First-principles data

- SrNb (space group P-3m1): r²SCAN volumetric mass density 3.81 g/cm^3, energy above the convex hull of competing phases 34 meV atom⁻¹, cohesive energy E$_{c}$ 4.08 eV/atom, density of states at the Fermi level 0.87 per eV per atom
- AuGaZrO$_{4}$ (space group P-1): r²SCAN volumetric mass density 7.75 g/cm^3, energy above the convex hull of competing phases 88 meV atom⁻¹, cohesive energy E$_{c}$ 5.61 eV/atom
- CrNiC (space group R-3m): r²SCAN volumetric mass density 6.95 g/cm^3, energy above the convex hull of competing phases 251 meV atom⁻¹, cohesive energy E$_{c}$ 5.00 eV/atom, density of states at the Fermi level 0.66 per eV per atom
- Sr2Zn2SiN4 (space group P21/c): r²SCAN volumetric mass density 4.79 g/cm^3, energy above the convex hull of competing phases 59 meV atom⁻¹, cohesive energy E$_{c}$ 4.17 eV/atom
- NiAuTe (space group P4/nmm): r²SCAN+rVV10 volumetric mass density 10.26 g/cm^3, energy above the convex hull of competing phases 218 meV atom⁻¹, cohesive energy E$_{c}$ 3.66 eV/atom, density of states at the Fermi level 0.51 per eV per atom
- CaMgGe$_{2}$ (space group C2/m): r²SCAN volumetric mass density 3.54 g/cm^3, energy above the convex hull of competing phases 156 meV atom⁻¹, cohesive energy E$_{c}$ 3.27 eV/atom, density of states at the Fermi level 0.15 per eV per atom
- Pt$_{3}$RhO$_{5}$ (space group Pnma): r²SCAN volumetric mass density 12.30 g/cm^3, energy above the convex hull of competing phases 24 meV atom⁻¹, cohesive energy E$_{c}$ 4.71 eV/atom, density of states at the Fermi level 0.17 per eV per atom
- IrPtSnSiSb (space group P2$_{1}$): r²SCAN+rVV10 volumetric mass density 11.24 g/cm^3, energy above the convex hull of competing phases 112 meV atom⁻¹, cohesive energy E$_{c}$ 5.43 eV/atom, density of states at the Fermi level 0.08 per eV per atom
- CuFe$_{5}$N$_{4}$ (space group Cmc2$_{1}$): r²SCAN volumetric mass density 6.00 g/cm^3, energy above the convex hull of competing phases 85 meV atom⁻¹, cohesive energy E$_{c}$ 4.68 eV/atom, density of states at the Fermi level 0.22 per eV per atom
- Al$_{2}$NbO$_{5}$ (space group P-1), no spin: r²SCAN volumetric mass density 4.70 g/cm^3, cohesive energy E$_{c}$ 6.42 eV/atom
- LaCr3Sn (space group P4/nmm): r²SCAN volumetric mass density 6.51 g/cm^3, energy above the convex hull of competing phases 172 meV atom⁻¹, cohesive energy E$_{c}$ 3.73 eV/atom, density of states at the Fermi level 0.31 per eV per atom
- Fe9Pd3N2 (space group P-3m1): r²SCAN volumetric mass density 8.54 g/cm^3, energy above the convex hull of competing phases 40 meV atom⁻¹, cohesive energy E$_{c}$ 4.65 eV/atom, density of states at the Fermi level 0.53 per eV per atom
- MgCrN$_{2}$ (space group R-3m): r²SCAN volumetric mass density 4.71 g/cm^3, energy above the convex hull of competing phases 32 meV atom⁻¹, cohesive energy E$_{c}$ 4.53 eV/atom, density of states at the Fermi level 0.26 per eV per atom
- BaV$_{4}$O$_{6}$ (space group P4/mmm): r²SCAN volumetric mass density 5.98 g/cm^3, energy above the convex hull of competing phases 24 meV atom⁻¹, cohesive energy E$_{c}$ 6.04 eV/atom, density of states at the Fermi level 0.33 per eV per atom
- Ta4Pt5Ge5 (space group I-4): r²SCAN volumetric mass density 12.69 g/cm^3, energy above the convex hull of competing phases -3 meV atom⁻¹, cohesive energy E$_{c}$ 6.19 eV/atom
- Ru$_{3}$Ir (space group Pm-3m): r²SCAN volumetric mass density 15.02 g/cm^3, cohesive energy E$_{c}$ 6.48 eV/atom, density of states at the Fermi level 0.83 per eV per atom
- VMn$_{4}$B$_{3}$ (space group I4/mcm): r²SCAN volumetric mass density 6.70 g/cm^3, energy above the convex hull of competing phases 91 meV atom⁻¹, cohesive energy E$_{c}$ 4.89 eV/atom, density of states at the Fermi level 0.30 per eV per atom
- FeGaB (space group R-3m): r²SCAN volumetric mass density 6.72 g/cm^3, energy above the convex hull of competing phases 77 meV atom⁻¹, cohesive energy E$_{c}$ 4.66 eV/atom, density of states at the Fermi level 0.25 per eV per atom
- CuInAsO$_{5}$ (space group P4$_{2}$/m): r²SCAN+rVV10 volumetric mass density 6.27 g/cm^3, energy above the convex hull of competing phases 91 meV atom⁻¹, cohesive energy E$_{c}$ 4.37 eV/atom
- CuNiCoSnS$_{4}$ (space group P2$_{1}$/c): r²SCAN+rVV10 volumetric mass density 4.69 g/cm^3, energy above the convex hull of competing phases 98 meV atom⁻¹, cohesive energy E$_{c}$ 4.13 eV/atom, density of states at the Fermi level 0.05 per eV per atom
- CuMoO$_{3}$ (space group P-1): r²SCAN volumetric mass density 5.99 g/cm^3, energy above the convex hull of competing phases 90 meV atom⁻¹, cohesive energy E$_{c}$ 5.18 eV/atom
- Pt$_{2}$SnVSe$_{6}$ (space group P1): r²SCAN+rVV10 volumetric mass density 7.89 g/cm^3, energy above the convex hull of competing phases 52 meV atom⁻¹, cohesive energy E$_{c}$ 4.26 eV/atom, density of states at the Fermi level 0.12 per eV per atom
- Zn$_{3}$FeO$_{4}$ (space group P2$_{1}$): r²SCAN+U volumetric mass density 5.47 g/cm^3, energy above the convex hull of competing phases 23 meV atom⁻¹
- Fe2GeAs (space group P-6m2): r²SCAN volumetric mass density 7.23 g/cm^3, energy above the convex hull of competing phases 94 meV atom⁻¹, cohesive energy E$_{c}$ 4.01 eV/atom, density of states at the Fermi level 0.48 per eV per atom
- Y2MgZrO6 (space group R3): r²SCAN volumetric mass density 4.96 g/cm^3, energy above the convex hull of competing phases 100 meV atom⁻¹, cohesive energy E$_{c}$ 6.84 eV/atom
- MgAlSb (space group P3): r²SCAN+rVV10 volumetric mass density 3.90 g/cm^3, energy above the convex hull of competing phases 113 meV atom⁻¹, cohesive energy E$_{c}$ 3.00 eV/atom, density of states at the Fermi level 0.15 per eV per atom
- SrCuC (space group P-1): r²SCAN volumetric mass density 4.82 g/cm^3, energy above the convex hull of competing phases 70 meV atom⁻¹, cohesive energy E$_{c}$ 4.49 eV/atom, density of states at the Fermi level 0.16 per eV per atom
- NaZnAl2N3 (space group Pnnm): r²SCAN volumetric mass density 3.78 g/cm^3, energy above the convex hull of competing phases 41 meV atom⁻¹, cohesive energy E$_{c}$ 4.39 eV/atom
- MgFe3CuAs4 (space group P-43m): r²SCAN volumetric mass density 4.94 g/cm^3, energy above the convex hull of competing phases 195 meV atom⁻¹, cohesive energy E$_{c}$ 3.48 eV/atom
- In3SbS4 (space group P21/m): r²SCAN+rVV10 volumetric mass density 4.83 g/cm^3, energy above the convex hull of competing phases 24 meV atom⁻¹, cohesive energy E$_{c}$ 3.52 eV/atom
- Al$_{3}$O$_{4}$ (space group C2/m): r²SCAN volumetric mass density 3.36 g/cm^3, energy above the convex hull of competing phases 54 meV atom⁻¹, cohesive energy E$_{c}$ 6.26 eV/atom, density of states at the Fermi level 0.03 per eV per atom
- SrCo$_{2}$GeO$_{6}$ (space group P-31m), no spin: r²SCAN+U volumetric mass density 5.01 g/cm^3